* vanadium aluminum carbide (V2AlC) (P63/mmc), hydrogen at an interstitial site, lowest-energy site, H referenced to gas-phase H2: RPBE on rescaled r2SCAN geometries (remark: not checked against measurements) solution energy E_sol excluding zero-point energy 0.44 eV, zero-point-corrected dissolution energy (zero-point term from r²SCAN) 0.48 eV
* the gas-phase ion-pair formation e⁻ + MgCp(NCO) → Mg(NCO)⁺ + Cp⁻ + e⁻: PBE0-D3(BJ)//ωB97X-D3(BJ) (remark: not checked against measurements) thermochemical threshold at 0 K 9.64 eV
* reaction Ir(C2H4)2Cp(g) + 23/2 H2(g) → Ir(s) + 9 CH4(g): ωB97M-V with measured sublimation enthalpies (remark: this method missed its lab check) reaction enthalpy at 298 K -9.79 eV
* gas-phase ion-pair formation e⁻ + HfCl3(NHMe) → HfCl3⁻ + NHMe⁺ (rearranged) + e⁻: r2SCAN-D4//ωB97X-D3(BJ) (remark: not checked against measurements) thermochemical threshold at 0 K 9.33 eV
* low-density amorphous InGaZnO4 (5.24 g/cm³), O atom (bonded to 1 In, 1 Ga and 2 Zn; 3.74 Å from the defect) at an O vacancy (charge +2; the missing O was bonded to 2 In and 2 Zn; nearest metals In at 2.4 Å, Zn at 2.4 Å, Zn at 2.5 Å, In at 2.7 Å and Ga at 3.4 Å): HSE06 on r2SCAN geometries (remark: such values missed their lab check; a learned potential made the glass) nuclear quadrupole coupling constant C_Q of ¹⁷O 3.27 MHz
* gaseous Co(CO)(NO)(SMe2), name: carbonyl(dimethyl sulfide)(nitrosyl)cobalt: PBE0-D3(BJ)//ωB97X-D3(BJ) (remark: not checked against measurements) first vertical ionization energy 6.83 eV, first adiabatic ionization energy 6.61 eV, adiabatic electron affinity 0.63 eV
* thermal ALD cycle IrH(PF3)4 → purge → Al(CH3)3 → purge → H2 → purge for IrAl on the Al/Ir-terminated (110) surface of IrAl, doses: 10 Pa for 2 s then 100 Pa for 10 s then 100 Pa for 10 s, with 5 s purges: a mean-field microkinetic model on RPBE//rev-vdW-DF2 (worse than guessing on published processes) (remark: this model missed its lab check; growth from the precursor alone may be false; no growth of IrAl; that may be false, as this functional puts deposition too far uphill) net GPC (Al, 100 °C) 0.00 atoms/nm², net GPC (Ir, 100 °C) 0.00 atoms/nm², net GPC (Al, 200 °C) 0.00 atoms/nm², net GPC (Ir, 200 °C) 0.00 atoms/nm², net GPC (Al, 300 °C) 0.00 atoms/nm², net GPC (Ir, 300 °C) 0.00 atoms/nm²
* rearranged bare (010) surface of β-Ga2O3 after fluorine replaces 10.2 oxygen atoms per square nanometer in a ratio of 2 F to one O, reaction O(surface) + F2(g) → 2 F(surface) + 1/2 O2(g), simulation cell with a 1.37 nm² cross-section parallel to the surface: HSE06//r2SCAN+rVV10 (remark: not checked against measurements; a rebuilt layer, which a real surface needn't reach) coverage-averaged reaction energy, 0 → this coverage -4.63 eV